First-principles data

triclinic Ba4Ge2SeS7 (space group P1, #1) by GGA-PBEsol (remark: without LO-TO splitting) → highest Γ-point phonon frequency 396 cm⁻¹
orthorhombic Sr3AsSb (space group Pmmn, #59) by GGA-PBEsol (remark: without LO-TO splitting) → highest Γ-point phonon frequency 165 cm⁻¹
BiGaO3 (space group R3c) by r²SCAN (remark: without LO-TO splitting) → highest Γ-point phonon frequency 689 cm⁻¹
cubic Ba2CdH6 (space group Fm-3m, #225) by HSE06 (remark: without LO-TO splitting) → highest Γ-point phonon frequency 1238 cm⁻¹
SrMn2As2 (space group P-3m1) by GGA-PBEsol (remark: not the ground state; without LO-TO splitting) → highest Γ-point phonon frequency 287 cm⁻¹
orthorhombic ScIn2AlN4 (space group Amm2, #38) by PET-MAD-S 1.6 (machine-learned potential) (remark: without LO-TO splitting) → highest Γ-point phonon frequency 661 cm⁻¹
monoclinic Mg2La2Ag3AuIn2 (space group C2, #5), at the lattice parameters of Mg2La2Ag3AuAl2 by GGA-PBEsol (remark: without LO-TO splitting) → highest Γ-point phonon frequency 264 cm⁻¹
Mg2Mo3O8 (space group P63mc) by GGA-PBEsol (remark: doubtful: the cells may differ in a second way, such as a distortion that only some of them made, so their differences needn't come from the stated change; without LO-TO splitting) → highest Γ-point phonon frequency 843 cm⁻¹
orthorhombic MnNi4 (space group Immm, #71) by GGA-PBEsol (remark: without LO-TO splitting) → highest Γ-point phonon frequency 278 cm⁻¹
beta-Sn3N4 by PET-MAD-S 1.6 (machine-learned potential) (remark: without LO-TO splitting) → highest Γ-point phonon frequency 755 cm⁻¹
rhombohedral CsNa2BiF6 (space group R3, #146) by PET-MAD-S 1.6 (machine-learned potential) (remark: without LO-TO splitting) → highest Γ-point phonon frequency 424 cm⁻¹
hexagonal LaHCl2 (space group P63/mmc, #194) by r2SCAN+D3(BJ) (remark: without LO-TO splitting) → highest Γ-point phonon frequency 1093 cm⁻¹
tetragonal CsRb2TaPo4 (space group I-42m, #121) by GGA-PBEsol (remark: without LO-TO splitting) → highest Γ-point phonon frequency 178 cm⁻¹
RuO2 (space group P42/mnm), +3% biaxial strain in the (110) plane by HSE06 (remark: without LO-TO splitting) → highest Γ-point phonon frequency 711 cm⁻¹ [expt.: unstrained RuO2 (rutile, P42/mnm): highest zone-centre phonon = 716 cm⁻¹ (single crystal, B2g, highest of Raman-active modes only, Raman scattering)]
monoclinic Cd2Sn2BiAs3 (space group C2, #5) by r²SCAN (remark: without LO-TO splitting) → highest Γ-point phonon frequency 216 cm⁻¹
tetragonal Ba2Sn (space group I4/mmm, #139) by GGA-PBEsol (remark: without LO-TO splitting) → highest Γ-point phonon frequency 94 cm⁻¹